With hybrid DFT (HSE06), we obtain for Ga1 Mo1 Ni1 (space group P$\bar{6}$2m) a calculated E$_{gap}$ of 0.00 eV.

Calculations on yuanjiangite (AuSn) (+1% uniaxial strain along [0001], other dimensions held) with hybrid DFT (HSE06) yield a calculated E$_{gap}$ of 0.00 eV. Experiment gives unstrained AuSn (B8_1, P63/mmc) a band gap of 0 eV (a metal, no gap).

With DD-r²SCANH, we obtain for In4Se3S (space group R3m) (-1% biaxial strain in the (0001) plane) a calculated E$_{gap}$ of 1.78 eV.

With DFT (r2SCAN), we obtain for Hg1 Mg3 Se3 Te1 (space group P3m1) (-2.4% biaxial strain in the (11-20) plane) a calculated E$_{gap}$ of 0.98 eV.

Calculations on Si1 Ta1 Ti1 (space group I4/mmm) with LDA (VWN) yield a calculated E$_{gap}$ of 0.00 eV.

With hybrid DFT (HSE06), we obtain for KVOBr3Cl (space group P1) (+0.75% biaxial strain in the (001) plane) a calculated E$_{gap}$ of 2.01 eV.

With hybrid DFT (HSE06), we obtain for F2 O1 Se1 Y2 (space group P4mm) a calculated E$_{gap}$ of 2.29 eV.

Calculations on B33 HfNi with DFT-PBEsol yield a calculated E$_{gap}$ of 0.00 eV.

With PBEsol+D3, we obtain for Al1 B2 Ga1 N4 (space group Amm2) (+0.8% biaxial strain in the (001) plane) a calculated E$_{gap}$ of 3.05 eV.

Calculations on Li$_{3}$NbO$_{4}$ (trilithium niobate) (space group I$\bar{4}$2m) with hybrid DFT (HSE06) yield a calculated E$_{gap}$ of 7.09 eV.

With hybrid DFT (HSE06), we obtain for Ge2 Pb5 Sn1 (space group R3m) a calculated E$_{gap}$ of 0.00 eV.

Calculations on CuSO$_{4}$ (cupric sulfate) (space group I$\bar{4}$) (on the lattice of AgSO4) with r²SCAN+D4 yield a calculated E$_{gap}$ of 1.37 eV.

Calculations on In3 P2 Sb1 (space group I$\bar{4}$m2) (at 1 GPa) with DFT (r2SCAN) yield a calculated E$_{gap}$ of 0.37 eV.

With hybrid DFT (HSE06), we obtain for Cd3 Se2 Te3 Zn2 (space group Imm2) (-1% biaxial strain in the (010) plane) a calculated E$_{gap}$ of 1.43 eV.

With hybrid DFT (HSE06), we obtain for Al3 Cu1 Ti4 (space group P3m1) a calculated E$_{gap}$ of 0.00 eV.

With TASK, we obtain for InGa2Te2Se (space group Cm) (-3% biaxial strain in the (001) plane) a calculated E$_{gap}$ of 1.91 eV.

With hybrid DFT (HSE06), we obtain for Ba2 N1 P2 Sc2 (space group I4/mmm) a calculated E$_{gap}$ of 0.00 eV.

Calculations on Al1 Hf1 Li1 Pt1 (space group F$\bar{4}$3m) with hybrid DFT (HSE06) yield a calculated E$_{gap}$ of 1.83 eV.

Calculations on P1 S1 (space group C2/c) (at 3 GPa) with DFT (LDA) yield a calculated E$_{gap}$ of 1.06 eV.

Calculations on At6 F3 La1 Sc2 (space group Cm) with DD-RSH-CAM yield a calculated E$_{gap}$ of 2.82 eV.

Calculations on As3 Bi1 Ca4 K4 (space group I4mm) with AM05 yield a calculated E$_{gap}$ of 1.24 eV.

With hybrid DFT (HSE06), we obtain for Br4 Cs1 In1 Tl2 (space group P2/m) a calculated E$_{gap}$ of 2.90 eV.

With hybrid DFT (HSE06), we obtain for Al2 Br1 Cu1 Se3 (space group Cm) a calculated E$_{gap}$ of 2.44 eV.

With DFT (LDA), we obtain for N6 Nb1 Ta3 V2 (space group P$\bar{6}$) a calculated E$_{gap}$ of 0.00 eV.